Calculated properties

1. Ru(0001), with a quarter layer of O in hcp hollows (2×2), recoil ejection of Ru from the surface, outward normal kick of 9.66 eV, Ru site with 10 Ru-Ru and 1 Ru-O bonds to the surface, 1.14 Å down from the uppermost atom, 1.01 nm² surface cell at 0 K, one trajectory: r2SCAN molecular dynamics magnetic moment within the Ru's atomic spheres (at 127.47 fs) 3.14 μB, magnetic moment within the Ru's atomic spheres (at 163.47 fs) 3.32 μB